Computed values

monoclinic HfSnCu2O4 (Cm, no. 8) / rev-vdW-DF2 / volume per atom: 13.6 Å3/atom
rhombohedral LiAsF6 (R-3, no. 148) / vdW-DF-cx / volume per atom: 12.0 Å3/atom